When an F atom (in F4W; bonded to W, and to Zn of the surface) of the adsorbed product of the step WF5* → WF4* + F* (earlier: WF6 dissociates at its bond to F) on bare wurtzite ZnO(10-10) surface (θ = 0.75 nm⁻²) is calculated with PBEsol ΔSCF on r2SCAN+rVV10 geometries (remark: its lab check passed, but had no case like this; the product may have lower forms; less sure, as electrons probably drifted into a level that the hole pulls down), the F 1s BE (vs. E_vac of the adsorbate-free surface, one-point calibration to experiment) is 690.12 eV.
When an F atom (in F5W; bonded to W, and to Hf of the surface) of reacted WF6 (split into F5H2NW (with NH2 from the slab, on Hf and O) and F (on Hf)) on aminated monoclinic HfO2(001) with 3.8 × 10¹⁴ cm⁻² bridging NH2 and 3.8 × 10¹⁴ cm⁻² bridging OH (θ = 0.95 nm⁻²) is calculated with r2SCAN ΔSCF on r2SCAN+rVV10 geometries (remark: its lab check passed, but had no case like this; the surface is metastable, as it has a lower form; other products may be lower), the F 1s BE (vs. E_vac of the adsorbate-free surface, one-point calibration to experiment) is 689.30 eV.